DFT results

According to GGA-PBEsol, L12 Pt3Sn in Pm-3m has a minimum optical phonon frequency ω_min at the Γ point (imaginary modes negative) of 90.99 cm-1.